{"compound": "quadruple perovskite LaCu3Fe4O12", "system": "T = 600 K", "method": "r2SCAN+U", "percentage contribution of four-phonon processes to the scattering of heat-carrying phonons": 6, "percentage of κ_lat carried by phonon coherences": 10}
{"compound": "Hf2V3Pt", "space_group": "R-3m", "method": "r2SCAN", "V_zz(Pt) [×10²¹ V/m²]": -12.6, "EFG asymmetry parameter η at the Pt site": 0.00}
{"compound": "barium nitride hydride", "space_group": "No. 166", "system": "Ho replacing Ba, in the growth limit that most favours this defect", "method": "r2SCAN with HSE06 band edges", "remark": "further charges may be stable", "defect formation energy of the +1 charge state for E_F at the valence band edge [eV]": -0.55, "defect formation energy of the 0 charge state for E_F at the valence band edge [eV]": 1.43}
{"compound": "CdSnP1.5As0.5", "space_group": "No. 122", "system": "random mixed crystal", "method": "HSE06", "bandgap calculated with spin–orbit coupling (SOC) [eV]": 0.94}